1. LaYScGaC (Pmmm), 1 + 1 superlattice: DFT (PBEsol) E_f -0.42 eV atom⁻¹
2. Sc4ZrTiO2 (P-6m2), 1 + 1 superlattice: SevenNet-l3i5 (machine-learned potential) (remark: doubtful: it relaxed to a cell whose proportions differ from the given one's by over 8%) E_f -1.25 eV atom⁻¹
3. Cr₃Cu (Pm3̄n): DFT (PBEsol) E_f 0.22 eV atom⁻¹
4. YLuH₂ClI₃ (P3m1), 2:2 superlattice: optB88-vdW (remark: doubtful: it includes the strain energy of another functional's geometry) E_f -1.60 eV atom⁻¹
5. HfInN₂ (P4/mmm), 1:1 superlattice: DFT (r2SCAN) E_f -0.71 eV atom⁻¹
6. Pb₃SnS₂Te₂ (Cm): DFT (r2SCAN) E_f -0.49 eV atom⁻¹
7. NbWB₄ (R3̄m), 2:2 superlattice: rSCAN (remark: doubtful: it includes the strain energy of another functional's geometry) E_f -0.50 eV atom⁻¹
8. BaAgSb (P6₃/mmc): PBEsol+D3(BJ) (remark: doubtful: it includes the strain energy of another functional's geometry) E_f -0.77 eV atom⁻¹
9. Ca₂CdZnSe₂S₂ (Pm), 2:2 superlattice: DFT (r2SCAN) E_f -1.40 eV atom⁻¹
10. Ti6HfAl (P-3m1), 2 + 2 superlattice: hybrid DFT (HSE06) (remark: doubtful: it includes the strain energy of another functional's geometry) E_f -0.11 eV atom⁻¹
11. CsKNbVN4 (F-43m), 1 + 1 superlattice: DFT (PBEsol) E_f -0.80 eV atom⁻¹
12. Hf₄Ga₂BC (R3m), 2:2 superlattice: DFT (PBEsol) E_f -0.60 eV atom⁻¹
13. NiPdB (P4/nbm), 2:2 superlattice: hybrid DFT (HSE06) E_f -0.15 eV atom⁻¹
14. TaTiW₂ (Pmma), 2:2 superlattice: PET-MAD-S 1.6 (machine-learned potential) E_f -0.04 eV atom⁻¹
15. CrB (Cmcm): RPA@r²SCAN E_f -0.50 eV atom⁻¹; vs experiment: formation enthalpy -75.31 kJ/mol (298 K)
16. FeNi₄ (I4/m): DFT-LDA (remark: doubtful: it includes the strain energy of another functional's geometry) E_f -0.02 eV atom⁻¹